DFT results

Formula	Symmetry	Method	Remark	Alloy formation enthalpy from the P$\bar{6}$m2 parent compounds BaMg$_6$Ag$_4$ and BaMg$_6$Au$_4$ [meV per atom]
Au$_2$Ag$_2$Mg$_6$Ba	Amm2	LDA	doubtful: it includes the strain energy of another functional's geometry	-9.151